First-principles data

solid C2H10BN (SMILES [BH3-][NH+](C)C), molecular crystal, space group P21/c, 4 formula units per primitive cell by rev-vdW-DF2 => average B–N bond length 1.598 Å, min. intermol. B-H dist. 2.33 Å, shortest intermolecular hydrogen–hydrogen contact distance 1.86 Å, min. intermol. N-B dist. 3.36 Å